Computed values

crystal & symmetry & functional & remark & result \\
\hline
orthorhombic silver rhodanide & No. 58 & r²SCAN & - & second-order elastic constant C$_{11}$ 34.4 GPa; second-order elastic constant C$_{12}$ 14.1 GPa; second-order elastic constant C$_{13}$ 14.2 GPa; second-order elastic constant C$_{22}$ 43.4 GPa; second-order elastic constant C$_{23}$ 13.8 GPa; second-order elastic constant C$_{33}$ 18.2 GPa \\
Ba$_2$IrPtIn$_4$ & No. 38 & r²SCAN & - & second-order elastic constant C$_{11}$ 94.6 GPa; second-order elastic constant C$_{12}$ 61.4 GPa; second-order elastic constant C$_{13}$ 29.7 GPa; second-order elastic constant C$_{22}$ 105 GPa; second-order elastic constant C$_{23}$ 34.9 GPa; second-order elastic constant C$_{33}$ 52.6 GPa \\
Ca$_2$Cu$_4$Ga$_3$Si & No. 115 & r²SCAN & - & second-order elastic constant C$_{11}$ 137 GPa; second-order elastic constant C$_{12}$ 33.1 GPa; second-order elastic constant C$_{13}$ 70.2 GPa; second-order elastic constant C$_{33}$ 129 GPa; second-order elastic constant C$_{44}$ 31.2 GPa; second-order elastic constant C$_{66}$ 30.1 GPa \\
MnN$_2$F$_2$ & No. 12 & r2SCAN+rVV10 & elastically unstable & second-order elastic constant C$_{11}$ 82.2 GPa; second-order elastic constant C$_{12}$ 32.1 GPa; second-order elastic constant C$_{13}$ 13.0 GPa; second-order elastic constant C$_{22}$ 82.0 GPa; second-order elastic constant C$_{23}$ 14.0 GPa; second-order elastic constant C$_{33}$ 19.9 GPa \\
Sc$_6$Zn$_5$Si & No. 65 & r²SCAN & - & second-order elastic constant C$_{44}$ 74.1 GPa; second-order elastic constant C$_{55}$ 79.2 GPa; second-order elastic constant C$_{66}$ 24.4 GPa \\
RbFeCl3 & C2/c, No. 15 & r2SCAN+U & - & second-order elastic constant C$_{11}$ 29.7 GPa; second-order elastic constant C$_{12}$ 15.9 GPa; second-order elastic constant C$_{13}$ 9.8 GPa; second-order elastic constant C$_{22}$ 29.7 GPa; second-order elastic constant C$_{23}$ 6.8 GPa; second-order elastic constant C$_{33}$ 45.1 GPa \\
Ga$_2$TiF$_8$ & No. 12 & r2SCAN+U & elastically unstable & second-order elastic constant C$_{46}$ -10.6 GPa \\
LaGa$_2$Sb & No. 123 & r²SCAN & - & second-order elastic constant C$_{11}$ 105 GPa; second-order elastic constant C$_{12}$ 48.3 GPa; second-order elastic constant C$_{13}$ 33.4 GPa; second-order elastic constant C$_{33}$ 96.4 GPa; second-order elastic constant C$_{44}$ 42.8 GPa; second-order elastic constant C$_{66}$ 41.4 GPa \\